According to LDA (VWN), TaCu3 (space group P4/mmm) (on the lattice of FeCu3) has a calculated band gap of 0.00 eV. According to HSE06+D3(BJ), TiSn2S6 (space group P-31m) has a calculated band gap of 0.79 eV. According to HSE06, ZrYSb (space group P4/nmm) has a calculated band gap of 0.00 eV. At the HSE06 level, InSiO3 (space group P-31m) shows a calculated band gap of 3.31 eV. According to HSE06, AuIrMoV (space group Pmmm) has a calculated band gap of 0.00 eV. At the GFN1-xTB (tight binding) level, Mo3TaS4Se4 (space group P3m1) (remark: doubtful: it relaxed to a cell whose proportions differ from the given one's by over 8%) shows a calculated band gap of 0.00 eV. According to HSE06, TaScC2 (space group R3m) has a calculated band gap of 0.00 eV. According to HSE06, Cs2SrF4 (space group I4/mmm) (+0.5% biaxial strain in the (001) plane) has a calculated band gap of 7.58 eV. At the HSE06 level, ZrBa2S2Te2 (space group I4/mmm) shows a calculated band gap of 0.64 eV. According to HSE06, InNa4I5 (space group Immm) (on the lattice of Na4AgI5) has a calculated band gap of 2.72 eV. According to HSE06, Nb3V (space group Fm-3m) (on the lattice of TiNb3) has a calculated band gap of 0.00 eV. At the HSE06 level, NiFe3Ta2 (space group R-3m) shows a calculated band gap of 0.00 eV. At the HISS level, PtSeSO8 (space group Cm) (+1.6% biaxial strain in the (010) plane, other dimensions held) shows a calculated band gap of 4.55 eV. According to HSE12s, AlAu5 (space group Cmmm) has a calculated band gap of 0.00 eV. At the HSE06+D3(BJ) level, Sb4O2S2TeSe (space group Cm) (+1% uniaxial strain along [010]) shows a calculated band gap of 1.32 eV. At the AM05 level, Al2InN3 (space group I-4m2) (at 5 GPa) shows a calculated band gap of 2.02 eV.